DD-r2SCANH with spin-orbit coupling gives 6R-PbI2 (R-3m) a calculated bandgap energy of 2.58 eV. When PbI2 (P-3m1) is measured, the band gap is 2.6 eV (300 K).
r2SCAN+rVV10 gives hexagonal IrB (P-6m2) a formation energy of -0.20 eV atom⁻¹.
r2SCAN+rVV10 gives orthorhombic Sc3ReC4 (Immm) a formation energy of -0.55 eV atom⁻¹.
DFT (r2SCAN) gives Zn2Pt3O8 (C2/m) a net magnetization of 0.00 μB/atom.
a learned potential, quasi-harmonic to first order, on a structure that the potential relaxed and DFT didn't predicts that hexagonal Ca2MgNi3N3 (P-62m) has an axial thermal expansivity (1/c)(dc/dT) at 300 K from an ML potential of 1.0 ×10⁻⁶ K⁻¹.
r2SCAN+rVV10 gives CrSCl (Pmn21) a density of 3.50 g/cm^3 and a cohesive energy (E_coh) of 3.87 eV atom⁻¹.
r2SCAN+rVV10 gives orthorhombic BeCO3 (Ama2) a density of 2.24 g/cm^3, an energy relative to competing phases of 16 meV/atom and a cohesive energy (E_coh) of 6.10 eV atom⁻¹.
PBEsol with the coupling to phonons gives cubic Li2LaSb (Fm-3m) an electronic heat capacity coefficient γ_el of 6.47 mJ/(mol K²).
hybrid DFT (HSE06) predicts that tetragonal CdSiSe2S (P42/mnm) has a calculated bandgap energy of 3.17 eV.
a learned potential, quasi-harmonic to first order, on a structure that the potential relaxed and DFT didn't gives orthorhombic Fe3Ni2B4 (Immm) an axial thermal expansivity (1/c)(dc/dT) at 300 K from an ML potential of 12.3 ×10⁻⁶ K⁻¹.
r2SCAN, for the best-conducting or the mean polarisation gives trigonal Hg2AuNbF6 (P312) a lowest plasmon energy for the most conductive or the average polarisation of 3.14 eV.
r2SCAN+rVV10 gives monoclinic Tl3LaCu2S4 (C2/m) an average volume per atom of 24.6 Å³ per atom.
DFT (r2SCAN) predicts that trigonal RbLa2PaO6 (P-3m1) has a formation energy of -3.51 eV atom⁻¹.
hybrid DFT (HSE06) predicts that Be4TeO7 (F-43m) has a net magnetization of 0.00 μB/atom.
r2SCAN, from the optical spectrum gives LiRuO2 (Pnnm) a plasma frequency ω_p of the free electrons of 3.67 eV.
DFT (r2SCAN) predicts that monoclinic KScSn2O6 (C2/m) has a density of 4.67 g/cm^3, an energy relative to competing phases of 25 meV/atom and a cohesive energy (E_coh) of 5.20 eV atom⁻¹.
r2SCAN+rVV10 gives rhombohedral Na3YCl6 (R-3) a wavenumber of the softest optical phonon of 81 cm-1, a highest Γ-point phonon frequency including LO–TO splitting of 305 cm-1 and an in-phase vibration frequency of Na and its periodic replicas of 167 cm-1.
r2SCAN, harmonic predicts that Cs3BaHTe2 (I4mm) (element: Ba) has a frequency of the lowest-lying optic mode at the Brillouin-zone centre calculated with r2SCAN (negative when imaginary) of 22 cm-1, an ω_max(Γ) (r2SCAN, no LO-TO splitting) of 801 cm-1, a lowest cell-doubling phonon frequency (r2SCAN, negative if imaginary) of 4 cm-1, a most negative vibrational frequency with the r2SCAN meta-GGA (0 if all frequencies are real) of 0 cm-1, a maximum phonon frequency (r2SCAN) of 840 cm-1 and a r2SCAN phonon frequency averaged over all modes of 152 cm-1.
DFT (r2SCAN) predicts that triclinic NaTbSi2O6 (P-1) (remark: 4f moments left out) has a net magnetization of 0.00 μB/atom.
r2SCAN+rVV10 predicts that orthorhombic Nb10O23I4 (Cmm2) has a formation energy of -2.60 eV atom⁻¹.
DFT (r2SCAN) gives monoclinic NaCa2SiN3 (C2/m) a static ε_r of 15.8.
derived from perturbation theory for the dielectric response (r2SCAN) predicts that cubic TlInS2 (Fd-3m) has a refractive index for light polarised along the slowest principal axis of 3.34 and an average transverse effective charge of indium of 4.49 e.
DFT (r2SCAN) predicts that triclinic Te2O3F2 (P-1) has an ε_∞ of 3.92.
r2SCAN, with a core hole predicts that SmRh (Pm-3m) has an average Rh 3d5/2 binding energy (core-hole method) of 306.48 eV and a largest Rh 3d5/2 core-level shift between any two sites of 0.00 eV.
hybrid DFT (HSE06) predicts that monoclinic Ba3CaMoO7 (P21/m) has a calculated bandgap energy of 3.11 eV.
DFT (r2SCAN) gives monoclinic GaSe (C2/m) an ion-clamped dielectric constant (r²SCAN) of 7.24. As measured, GaSe (phase not stated) has an electronic permittivity of 6.55.
hybrid DFT (HSE06) gives monoclinic Zn2MoO4Br2 (C2) a calculated bandgap energy of 4.97 eV.
DFT (r2SCAN) predicts that Rb2CaSnF6 (R-3) has a net magnetization of 0.00 μB/atom.
DFT (r2SCAN) predicts that CaGeO3 perovskite (Pnma) has a pressure derivative of the average refractive index (dn/dP) of -4.05 10⁻³ per GPa, a largest stress-optical coefficient of 2.92 per TPa, a maximum M_2 (longitudinal acoustic mode) of 2.06 10⁻¹⁵ s³/kg and a maximum Brillouin figure of merit n⁷p²/(ρv) of 84.0 10⁻⁹ m² s/kg.
DFT (r2SCAN) gives tetragonal LiMgPO4 (I-4) a formation energy of -2.72 eV atom⁻¹.
a learned potential, on a structure that the potential relaxed and DFT didn't predicts that orthorhombic MoGeB (Cmcm) has a mean atomic volume of the structure optimised with a machine-learned potential and not with DFT of 11.75 Å³ per atom, an E_f (MLIP energy and geometry, not DFT-relaxed) of -0.089 eV atom⁻¹ and an energy relative to competing phases from a machine-learning potential, on a geometry optimized with the potential but not with DFT of 238 meV/atom.
DFT (r2SCAN) predicts that rhombohedral YZn2Ga6P8 (R-3m) has a net magnetization of 0.00 μB/atom.